Calculated properties

| Formula | System | Functional | N↑ − N↓ in the atom's Voronoi cell [electrons] |
|---|---|---|---|
| elemental silicon | (Feᵢ + Zn_Si) complex, charge 0, spin 2, about Cs symmetry, nucleus: Si with 4 Si at 2.36 to 2.40 Å and 1 Fe at 2.91 Å, 2.91 Å from the atom with the most spin, mean of 2 alike | r2SCAN on HSE06 geometries | 0.001 |